DFT results

compound  case  method  remark  nuclear quadrupole coupling constant C_Q of ¹⁷O [MHz]  EFG tensor asymmetry
InGaZnO4 (amorphous, low density, 5.24 g/cm³)  O atom (of a hydroxyl; neighbours Ga at 1.94 Å (which has 4 O), Zn at 2.11 Å (4 O), In at 2.24 Å (6 O); H at 0.974 Å; 0.97 Å from the defect) at interstitial H (charge +1; as a hydroxyl; nearest metals Ga at 2.3 Å, Zn at 2.6 Å, In at 2.6 Å, Zn at 3.1 Å and Zn at 3.4 Å)  LAK on r²SCAN geometries  such values missed their lab check; a learned potential made the glass; the sign means little, as η is near 1  -5.83  0.81